Computed values

the unimolecular decomposition of WOBr3(g) to WOBr2(g) and Br(g) was studied in PBE0-D3(BJ)//ωB97X-D3(BJ) (remark: not checked against measurements; a ground state's spin is unsure), where its bond dissociation energy at 0 K equals 3.21 eV.
the gas-phase dissociation TiCl3(OtBu) → TiCl2(OtBu) + Cl was studied in ωB97M-V//ωB97X-D3(BJ) (remark: not checked against measurements), where its bond dissociation energy at 0 K equals 3.83 eV.